Computed values

Task: estimate the DFT (LDA) result for AlGaN2 in P3m1 (remark: doubtful: it includes the strain energy of another functional's geometry).
Answer: energy relative to the P-4m2 structure -7.50 meV/atom

Task: estimate the PBE0 result for ZnBeTe2 in Pmc21 (remark: doubtful: it includes the strain energy of another functional's geometry).
Answer: energy relative to the P-4m2 structure -1.55 meV/atom

Q: What does DFT-r2SCAN give for hafnium zirconate (HfZrO4) in Cmmm?
A: The energy relative to the P-4m2 structure is 11.39 meV/atom.

Q: What does DFT-r2SCAN give for MgCdS2 in P3m1?
A: The energy relative to the P-4m2 structure is -0.24 meV/atom.

Task: estimate the B3LYP result for Al2CO in R-3m (remark: doubtful: it includes the strain energy of another functional's geometry).
Answer: energy relative to the P-4m2 structure 48.43 meV/atom

Q: What does mBEEF give for AlGaP2 in R3m?
A: The energy relative to the P-4m2 structure is -5.96 meV/atom.

Q: What does RPA@r2SCAN give for ZnMgSe2 in P3m1?
A: The energy relative to the P-4m2 structure is 1.52 meV/atom.

Q: What does DFT-PBEsol give for CdMgSe2 in Pmc21?
A: The energy relative to the P-4m2 structure is -1.58 meV/atom.

Task: estimate the SCAN result for Cd2SSe in I-42d (remark: doubtful: it includes the strain energy of another functional's geometry).
Answer: energy relative to the P-4m2 structure -3.09 meV/atom

Q: What does DFT (LDA) give for HgMgS2 in P3m1?
A: The energy relative to the P-4m2 structure is 3.26 meV/atom.